Computed values

[rev-vdW-DF2//r²SCAN+rVV10] amorphous InGaZnO4 surface with an OH density of 6.9 nm⁻², etch step HF(g) → F (on 1 Ga) + H (on 1 O) (HF splitting its H-F bond, starting over Ga and O), A = 1.16 nm² per surface cell (remark: not checked against measurements; one patch of a glass that a learned potential made; other bonds change too; the surface is metastable, as it has a lower form): energy of the same dissociation (from the separated reactants to its lowest product found, which may be bonded otherwise than in the equation) = -1.50 eV
[optB86b-vdW on r²SCAN geometries] hexagonal Os (P63/mmc), migration of the osmium vacancy, host-atom diffusion: activation energy of diffusion with equilibrium vacancies = 6.39 eV
[r²SCAN+rVV10//rev-vdW-DF2] the reaction CHOH* → CH* + OH* on Ir(111) precovered with 7.8 CH per nm², 1.03 nm² cell (remark: not checked against measurements): reaction energy (each species adsorbed separately) = -0.10 eV
[RPBE//rev-vdW-DF2] SiBr3CH3(ads) → SiBr3(ads) + CH3(ads) on W(110) (remark: the path may rise further; only an estimate, as no saddle converged; further bonds break past the saddle; the reactant is unbound in this method, so this means little; the top lies below the separated reactants or products): activation barrier from the adsorbed reactant = -0.03 eV
[HSE06 ΔSCF on r²SCAN+rVV10 geometries] pristine (0001) facet of α-phase Al2O3, Cl atom (bonded to Si; one of 2 alike) of intact adsorbed SiHCl3, surface concentration Γ = 0.73 nm⁻² (remark: its lab check passed, but had no case like this; at best metastable, as a reacted form is lower; a bond of the surface opens): core-level Cl 2p3/2 binding energy (from the vacuum level of the adsorbate-free surface, calibrated to one measured line) = 205.08 eV
[ωB97M-V//ωB97X-D3(BJ)] ion-pair production in the gas phase (e + SiCl4 → SiCl3⁺ + Cl⁻ + e) (remark: not checked against measurements): thermochemical threshold energy at 0 K = 8.91 eV
[hybrid DFT (HSE06)] O monovacancy near the interface of ZnO(11-20) capped with amorphous Al2O3, 0.5 Å into the ZnO from interface 1, total charge 0, reaction: the O vacancy + H2 → 2 H on its cations (remark: one path at one site in one model; the H2 is bound to the site; not checked against measurements): forward barrier = 0.74 eV, reverse barrier = 1.44 eV, reaction energy (final less initial state) = -0.70 eV
[HSE06 (partly with r²SCAN force constants) + T-matrix and Boltzmann transport] 3C-SiC (F-43m), Cl on C's site, charge +1, no free-carrier scattering, 1e20 defects/cm³ (remark: the same calculation in r2SCAN missed its lab check on dopants that give free carriers; from a small supercell, whose images affect the defect strongly): mean phonon-defect scattering rate from the mass change alone (2 THz) = 0.048 ns⁻¹, mean phonon-defect scattering rate from the mass change alone (3 THz) = 0.27 ns⁻¹, mean phonon-defect scattering rate from the mass change alone (4 THz) = 1.0 ns⁻¹, mean phonon-defect scattering rate from the mass change alone (6 THz) = 8.7 ns⁻¹, mean phonon-defect scattering rate from the mass change alone (8 THz) = 44 ns⁻¹, mean phonon-defect scattering rate from the mass change alone (12 THz) = 22 ns⁻¹
[scalar-relativistic r²SCAN] isolated neutral Ar–Cd atom pair, pair energy minus the sum of the isolated-atom energies, lowest state found (remark: not checked against measurements): interaction energy (1.3 Å apart) = 41.97 eV, interaction energy (1.4 Å apart) = 29.09 eV, interaction energy (1.5 Å apart) = 20.24 eV, interaction energy (1.6 Å apart) = 14.15 eV, interaction energy (1.8 Å apart) = 7.085 eV, interaction energy (2 Å apart) = 3.677 eV
[ωB97M-V//ωB97X-D3(BJ)] gas-phase dissociation NHMe⁺ (rearranged) → NMe⁺ (rearranged) + H, parent molecule: methylaminyl radical (remark: not checked against measurements): dissociation energy at 0 K = 5.19 eV
[CCSD(T)//ωB97X-D3(BJ)] the gas-phase dissociative electron attachment e⁻ + VH → V + H⁻ (remark: not checked against measurements; a ground state's spin is unsure): thermochemical threshold energy at 0 K = 1.63 eV
[DFT (LDA)] polar orthorhombic (Pca21) ZrO2 with Ti on 3.12% of the cation sites, stress-free, one quasi-random Zr31TiO64 cell, uniform polarization reversal with oxygen crossing the cation planes, through Pbcm (remark: not checked against measurements): switching barrier = 124.0 meV per formula unit, energy of the reversed state relative to the start, with the dopants left in place = 0.1 meV per formula unit, spontaneous polarization (half the charge switched along c) = 66.3 μC/cm²
[r²SCAN-D4//PBE0-D3(BJ)] gas-phase reaction RhH(CO)4 → Rh(CO)4 + H (remark: not checked against measurements): reaction enthalpy at 298 K = 275.2 kJ/mol
[r²SCAN+rVV10] P21/c monoclinic Hf0.5Zr0.5O2 with 6.25% Al and 6.25% Ga cation-site substitution and 3.12% compensating O-site vacancies, unstressed, disorder represented by a single Hf14Zr14Al2Ga2O62 quasirandom cell: effective coordination number of Al = 5.1, mean bond length of Al = 1.907 Å, effective coordination number of Hf = 6.6, mean bond length of Hf = 2.118 Å, effective coordination number of Zr = 6.4, mean bond length of Zr = 2.123 Å
[r²SCAN+rVV10] hydroxylated (-111)-oriented monoclinic HfO2 surface with 2.3 × 10¹⁴ terminal and 2.3 × 10¹⁴ bridging OH per cm², band of the Hf-O stretch of OH bonded to Hf (one mode per cell) at the reacting site before the step (O)2HfCl2* + H2O → (O)2HfCl(OH)* + HCl (earlier: HfCl4 binds at O-H and loses Cl as HCl, then the grafted group loses Cl as HCl to another O-H), A_cell = 1.3 nm² (remark: not checked against measurements): infrared intensity (per cell, field normal to the surface) = 37 km/mol
[ωB97M-V/SMD//B3LYP-D4] third transition state in the aqueous cleavage of the Si-O bond of Si(NH2)(OH)2-OSiH3 (a cluster model of silicon oxynitride) by acid hydrolysis with H3O⁺, 3 further explicit waters, etchant at 1 mol/L, associative path; at this point: H transfer: Si-O Wiberg bond order (bond to the leaving group) = 0.44, intrinsic atomic orbital charge on the central Si = 1.86 e, intrinsic atomic orbital charge on the leaving O = -0.90 e
[rev-vdW-DF2//r²SCAN+rVV10] (2×1)-reconstructed Si0.5Ge0.5(100) surface with each dimer atom terminated by one hydrogen atom, etch step (*Ge)(*GeH)(*Si)SiH + H2O(g) → (*Ge)(*GeH)SiH(OH) + *SiH (H2O breaking the Si-Si back bond), reacting Si initially bonded to H (1.49 Å), Si (2.36 Å), Ge (2.40 Å) and Ge (2.45 Å), breaking the 2.36 Å bond, cell area 1.22 nm² (remark: r2SCAN+rVV10 missed its lab check on barriers; one random arrangement of the alloy): activation barrier (from the adsorbed state) = 1.46 eV, transition-state energy (relative to the separated reactants) = 1.24 eV, reverse barrier = 1.37 eV, overall barrier (largest rise from any state to a later one) = 1.46 eV
[ωB97M-V//ωB97X-D3(BJ)] gas-phase dissociative electron attachment e⁻ + tBuNHNH2 → (CH3)2CNHNH2 + CH3⁻, parent molecule: tert-butylhydrazine (remark: not checked against measurements): thermochemical threshold energy at 0 K = 3.38 eV
[LAK + Landauer transport] substitutional Si on Al sites at the Σ3 (112)[1-10] STGB in CsCl-structured NiAl, solute concentration per unit boundary area: 4.98 nm⁻² (remark: the same calculation in r2SCAN missed its lab check on pure metals' clean boundaries; may not be converged): specific resistance added to the clean boundary's = 0.097 fΩ m², specific resistance = 0.403 fΩ m², mean electron reflection probability = 29.6 %, Landauer conductance per area = 0.7354 ×10¹⁵ S/m²
[LAK on r²SCAN geometries] SiGe (F-43m) with Al on 3.12% of the Si sites (7.3×10²⁰ cm⁻³), ordered alloy, periodic array of neutral dopants, at the undoped r2SCAN lattice, no spin-orbit coupling (remark: not checked against measurements): energy of the conduction valley at L relative to the band edge (undoped host) = 0.451 eV, change on doping in the energy of the conduction valley at L relative to the band edge = 0.020 eV
[LC-ωPBE-D3(BJ)/SMD//B3LYP-D4] Hf-O bond-breaking reaction in aqueous etching of Hf silicate by the F⁻ ion (cluster model Hf(OH)3-OSi(OH)3), 3 additional explicit H₂O, etchant at 1 mol L⁻¹, path starting with binding of the new group at the metal center (remark: this method missed its lab check; the change with temperature is unreliable; the metal has fewer neighbors than in many solids, so may react far more easily than its film; the metal may hold too few waters; ωB97M-V's barriers on metals are below measured ones; forms with a further bridge, which can be much lower, were left out): log10 of the Eyring rate per bond in s⁻¹ (80 °C, 1 mol/L of etchant) = 5.3
[r²SCAN+rVV10] (01-12) surface of InF3, top In atom (originally bonded to 6 F) carrying 1 NMe2 (the surface has 1 F fewer), A = 1.17 nm² per surface cell: Bader charge of the In atom = 2.12 e, total Bader charge of the ligands = -0.40 e, outward displacement of the In atom = 0.07 Å, length of the In atom's shortest bond to the surface = 2.09 Å, number of the In atom's remaining bonds to the surface = 5
[DFT (r2SCAN)] non-crystalline In–Ga–Zn oxide with [In]:[Ga]:[Zn] = 1:3:6, Ga atom (with a share of the trapped electrons; neighbours O at 1.84, 1.87 and 1.93 Å; nearest metal Ga at 2.37 Å; 5.21 Å from the defect) at an O vacancy holding one H (charge -1; as H on metal; the missing O was bonded to 1 Ga and 3 Zn; nearest metals Ga at 1.8 Å, Zn at 1.9 Å, Zn at 2.2 Å, Zn at 2.6 Å and Zn at 3.3 Å) (remark: a learned potential made the glass; metals trap two of the electrons, and in HSE06 such forms are almost never as stable as charge +1): gain of s electrons in the atom's sphere (relative to the same atom without the defect) = 0.07
[r²SCAN with HSE06 band edges] cubic perovskite SrTiO3, Cl(i) center (remark: a lower state may be missing; the guest may have taken a host atom's site; the host's gap is unsure; the carriers probably lie mostly on the host's atoms): transition level above valence band (+1/-1) = 1.92 eV, transition level below conduction band (+1/-1) = 1.41 eV